When TaRuFe₂ in P4/mmm, no. 123 is calculated with DFT (PBEsol), the local orbital moment on the most magnetic species is 0.050 μB.
We ran PET-OMAD-S (machine-learned potential) on Pd₅AuAgIn₅ in Cm, no. 8 (-1% biaxial strain in the (100) plane) and found that its elastic strain energy is 2.242 meV atom⁻¹ and its average in-plane stress (σ_xx + σ_yy)/2 (tensile > 0) is -1.818 GPa.
We ran PET-OMat-S (machine-learned potential) on ordered HfIrCoGa₀.₅Al₀.₅ in P4̄m2, no. 115 and found that its incompressibility is 188 GPa.
When a free-standing 2D crystal of ordered W₀.₅Mo₀.₅S₁.₅Se₀.₅ (+1% uniaxial strain in its plane, at right angles to a shortest lattice vector) is calculated with hybrid DFT (HSE06), the electron effective mass is 0.35 m_e.
When Ag₃AsS₄ in I4̄2m, no. 121 is calculated with PET-OMAD-S (machine-learned potential), the wavenumber of the lowest-lying optical phonon at the Brillouin zone centre (negative if imaginary) is 23.39 cm⁻¹.
We ran DFT (r2SCAN) on LuGe₃O₆H₃ in R3m, no. 160 and found that its mean atomic volume is 14.5 Å3/atom.
We ran DFT (r2SCAN) on Gd₂Ti₂O₇ in C2/m, no. 12 and found that its calculated band-gap energy is 4.17 eV. Measurements on Gd2Ti2O7 (cubic pyrochlore, Fd-3m) find a band gap of 3.5 eV.
We ran DFT (r2SCAN) on gamma-MoC (+1.5% biaxial strain in the (0001) plane, other dimensions held) and found that its near-Fermi-level density of states (DOS, window half-width ≈ 0.2 eV) is 0.206 states/eV per atom, its average Fermi velocity is 5.671 10⁵ m/s, its elastic strain energy is 11.99 meV atom⁻¹ and its average in-plane stress (σ_xx + σ_yy)/2 (tensile > 0) is 11.93 GPa.